LiCuTiBr6 [P1] was studied in HSEsol, where its mean atomic volume equals 25.1 Å³ per atom.

Within DFT-HSE06, AuBaF [P4/nmm] is found to have a formation energy of -2.26 eV/atom.

Within DFT-PBE, AgKSe [Cmcm] is found to have a magnetization M of 0.00 μ_B/atom.

CoCsS₂ [Immm] was studied in r2SCAN+rVV10, where its mean atomic volume equals 27.5 Å³ per atom.

AgSmTe₂ [P3̄m1] was studied in DFT-r2SCAN, where its mean atomic volume equals 29.7 Å³ per atom.

CuNaOF [Pmmm] was studied in r2SCAN linear response, where its linear-response Curie–Weiss temperature ΘCW equals 7 K.

FeCdOCl₃ [P2/m] (transition: Néel) was studied in r2SCAN+U fit to orders, mean field, where its Néel temperature in the mean-field approximation from a fit to the energies of magnetic configurations equals 1359 K.

V₁₀K₅O₄F₁₇ [Cmmm] was studied in r2SCAN+U, where its theoretical lowest direct bandgap equals 0.75 eV.

ferroelectric NbLiO₃ [R3c] was studied in DFT-r2SCAN, where its shear modulus μ equals 67 GPa and its modulus of elasticity equals 169 GPa. Experimentally, NbLiO3 (R3c) has a shear modulus of 66.86 GPa (trigonal, single crystal, 298 K, Hill average of single-crystal constants, adiabatic, ultrasonic pulse) and a Young's modulus of 170 GPa.

Within r2SCAN+U, manganotapiolite (Ta₂MnO₆) is found to have a spin polarisation of the current along its most favourable direction of 0.0 %, a maximum altermagnetic spin splitting of 0.00 eV, an avg. altermagnetic splitting ΔE_avg of 0.000 eV and an E(lowest non-altermagnetic order) − E(lowest altermagnetic order) of -4.5 meV per magnetic atom.

Pd₂LuGd [Fm3̄m] was studied in DFT-r2SCAN, where its bulk modulus B0 equals 100 GPa.

CrGdTeO₆ [P3̄1c] was studied in r2SCAN+U, where its mean atomic volume equals 12.6 Å³ per atom.

Within PBE force theorem, mean field, AgMn₂Li₄As₃ [Imm2] (transition: Curie) is found to have a mean-field TC from force-theorem exchange parameters of 1024 K.

Fe2Rh3 [I4/mmm] was studied in DFT-r2SCAN, where its magnetization M equals 1.98 μ_B/atom.

Within DFT-r2SCAN, Mn₃GeTe₂ [R3̄m] is found to have a mean atomic volume of 21.6 Å³ per atom.

ZnPb₃Si₅O₁₄ [P321] was studied in DFT-HSE06, where its mean atomic volume equals 12.8 Å³ per atom.